ωB97M(2)//PBE0-D3(BJ) gives the gas-phase reaction WOF4(NH2Me) → WOF4 + MeNH2 (remark: this method missed its lab check) a bond dissociation enthalpy at 298 K of 120.5 kJ/mol. r2SCAN-D4//PBE0-D3(BJ) predicts that the gas-phase reaction BBr3(NH2Me) → BBr3 + MeNH2 (remark: this method missed its lab check) has a bond dissociation enthalpy at 298 K of 131.6 kJ/mol. ωB97M(2)//PBE0-D3(BJ) gives the gas-phase reaction Hf(tBu)Cl3 → HfCl3 + tBu (remark: not checked against measurements) a bond dissociation enthalpy at 298 K of 287.8 kJ/mol. r2SCAN-D4//PBE0-D3(BJ) gives the gas-phase reaction RuCp2 → RuCp + Cp (remark: not checked against measurements) a bond dissociation enthalpy at 298 K of 577.0 kJ/mol. ωB97M(2)//PBE0-D3(BJ) gives the gas-phase reaction Hf(OH)3 → Hf(OH)2 + OH (remark: not checked against measurements) a bond dissociation enthalpy at 298 K of 518.5 kJ/mol. ωB97M(2)//PBE0-D3(BJ) gives the gas-phase reaction GeMe3(OSiH3) → GeMe2(OSiH3) + Me a bond dissociation enthalpy at 298 K of 344.6 kJ/mol. ωB97M-V//PBE0-D3(BJ) gives the gas-phase reaction GaCl2(OtBu) → GaCl2 + OtBu (remark: not checked against measurements) a bond dissociation enthalpy at 298 K of 360.9 kJ/mol, a Gibbs energy of reaction at 298 K and 1 bar of 305 kJ/mol, a Gibbs energy of reaction at 500 K and 1 bar of 265 kJ/mol and a Gibbs energy of reaction at 700 K and 1 bar of 226 kJ/mol. CCSD(T)//PBE0-D3(BJ) predicts that the gas-phase reaction TeH → Te + H (remark: spin-orbit coupling is treated only roughly) has a bond dissociation enthalpy at 298 K of 272.6 kJ/mol. r2SCAN-D4//PBE0-D3(BJ) predicts that the gas-phase reaction Sc(iPrCp)3 → Sc(iPrCp)2 + iPrCp (remark: not checked against measurements) has a bond dissociation enthalpy at 298 K of 286.0 kJ/mol. ωB97M(2)//PBE0-D3(BJ) predicts that the gas-phase reaction CuCp(PMe3) → CuCp + PMe3 (remark: this method missed its lab check) has a bond dissociation enthalpy at 298 K of 243.3 kJ/mol. r2SCAN-D4//PBE0-D3(BJ) gives the gas-phase reaction Mg(NHtBu)2 → Mg(NHtBu) + NHtBu (remark: not checked against measurements) a bond dissociation enthalpy at 298 K of 299.3 kJ/mol. PBE0-D3(BJ) predicts that the gas-phase reaction ZrCp(OMe)3 → ZrCp(OMe)2 + OMe (remark: not checked against measurements) has a bond dissociation enthalpy at 298 K of 422.9 kJ/mol and a reaction entropy at 298 K and 1 bar of 181 J/(mol K). CCSD(T)//PBE0-D3(BJ) predicts that the gas-phase reaction TiCpEt3 → TiCpEt2 + Et has a bond dissociation enthalpy at 298 K of 222.9 kJ/mol. CCSD(T)//PBE0-D3(BJ) predicts that the gas-phase reaction Al(NMe2)(OiPr)2 → Al(NMe2)(OiPr) + OiPr (remark: not checked against measurements) has a bond dissociation enthalpy at 298 K of 490.9 kJ/mol. ωB97M-V//PBE0-D3(BJ) predicts that the gas-phase reaction InMe2(NCO) → InMe2 + NCO (remark: not checked against measurements) has a bond dissociation enthalpy at 298 K of 405.5 kJ/mol, a Gibbs energy of reaction at 298 K and 1 bar of 358 kJ/mol, a Gibbs energy of reaction at 500 K and 1 bar of 324 kJ/mol and a Gibbs energy of reaction at 700 K and 1 bar of 289 kJ/mol. ωB97M(2)//PBE0-D3(BJ) predicts that the gas-phase reaction B(SMe)3 → B(SMe)2 + SMe (remark: not checked against measurements) has a bond dissociation enthalpy at 298 K of 417.7 kJ/mol. ωB97M-V//PBE0-D3(BJ) in PySCF gives the gas-phase reaction AlH2(iPr) → AlH2 + iPr (remark: not checked against measurements) a bond dissociation enthalpy at 298 K of 305.2 kJ/mol. ωB97M(2)//PBE0-D3(BJ) predicts that the gas-phase reaction ZrCl2(NH2)2 → ZrCl(NH2)2 + Cl (remark: not checked against measurements) has a bond dissociation enthalpy at 298 K of 492.7 kJ/mol. r2SCAN-D4//PBE0-D3(BJ) predicts that the gas-phase reaction TaCl4(hfac) → TaCl4 + hfac (hfac: hexafluoroacetylacetonato) (remark: not checked against measurements) has a bond dissociation enthalpy at 298 K of 405.2 kJ/mol. ωB97M(2)//PBE0-D3(BJ) gives the gas-phase reaction ReI(CO)5 → ReI(CO)4 + CO (remark: not checked against measurements) a bond dissociation enthalpy at 298 K of 141.4 kJ/mol. ωB97M(2)//PBE0-D3(BJ) gives the gas-phase reaction Ti(NMe2)2(OH)2 → Ti(NMe2)(OH)2 + NMe2 (remark: not checked against measurements) a bond dissociation enthalpy at 298 K of 306.7 kJ/mol. r2SCAN-D4//PBE0-D3(BJ) predicts that the gas-phase reaction SbH2Me → SbH2 + Me has a bond dissociation enthalpy at 298 K of 217.9 kJ/mol. CCSD(T)//PBE0-D3(BJ) predicts that the gas-phase reaction Ga(OiPr) → Ga + OiPr (remark: not checked against measurements) has a bond dissociation enthalpy at 298 K of 407.3 kJ/mol. PBE0-D3(BJ) gives the gas-phase reaction Ti(SiH3)(OMe)3 → Ti(OMe)3 + SiH3 (remark: not checked against measurements) a bond dissociation enthalpy at 298 K of 196.6 kJ/mol and a reaction entropy at 298 K and 1 bar of 192 J/(mol K).